Simulation summary

crystal; symmetry; case; functional; result
TiSi2; Fddd; Ti antisite on the Si site, with a the shortest axis and c the longest; DFT-r2SCAN; "relaxation volume in a 96-site supercell 6.5 Å3; Bader charge on the Ti antisite 1.00 e"
diamond cubic Si; Fd-3m; interstitial Na atom, in its lowest form at each charge; DFT-r2SCAN; "V_rel (q = +1, EF = VBM) 14.9 Å3; V_rel (q = +1, EF = CBM) 12.1 Å3; dE_f/dε_∥ ((001) biaxial strain, tension positive, charge state +1, EF = E_VBM) -114 meV/%; strain coefficient of the formation energy for uniaxial stress along [110], tension positive, charge state q = +1, EF = VBM -54 meV/%"